DFT results

An O atom (bonded to 2 In and 1 Ga; 3.80 Å from the defect) at an O vacancy holding two H (charge +2; as one H on metal and a hydroxyl; the missing O was bonded to 3 In and 1 Zn; nearest metals In at 1.8 Å, Zn at 2.0 Å, In at 2.4 Å, In at 2.6 Å and Ga at 3.5 Å) in a-InGaZnO$_{4}$ was studied in LAK on r²SCAN geometries (remark: such values missed their lab check; a learned potential made the glass; includes a lasting rearrangement of the glass), where its nuclear quadrupole coupling constant C_Q of ¹⁷O equals 4.49 MHz.